Computed values

Within r2SCAN ΔSCF on r2SCAN+rVV10 geometries, an N atom (in C12H29N3Ta; bonded to 2 C and Ta; one of 2 alike) of the adsorbed product of the step N-H* + Ta(NtBu)(NEt2)3 → N-Ta(NtBu)(NEt2)2* + HNEt2 on Si3N4(0001) (β phase, NH2: 6.0 nm⁻², NH: 6.0 nm⁻²) (adsorbate coverage of 0.67 per nm²) (remark: its lab check passed, but had no case like this; the product may have lower forms) is found to have an EB(N 1s) (adsorbate-free surface E_vac = 0, calibrated to one experimental line) of 402.02 eV, a N 1s binding energy shift relative to the substrate peak of 1.60 eV, a N 1s XPS shift due to initial-state effects, measured from the substrate's own peak of 1.52 eV and a final-state (screening) contribution to the N 1s binding energy shift from the substrate line of 0.08 eV.

Within PBEsol ΔSCF on r2SCAN+rVV10 geometries, an N atom (in C4H13N2Si; bonded to 2 C and Si; accepting an H bond from O) of the adsorbed product of the step O-H* + SiH(NMe2)3 → O-SiH(NMe2)2* + HNMe2 on Ge(100)-(2×1):H,OH with one of each on every dimer and all OH along the same edge of the row (adsorbate coverage of 0.78 per nm²) (remark: its lab check passed, but had no case like this; the product may have lower forms) is found to have an EB(N 1s) (adsorbate-free surface E_vac = 0, calibrated to one experimental line) of 403.63 eV.